Calculated properties

1. CuGe₂N₃ (space group Cmc2₁), (001) plane strained biaxially by -0.8%: revPBE+D3(BJ) electronic density of states near the Fermi level (within about 0.4 eV) 0.044 states/eV per atom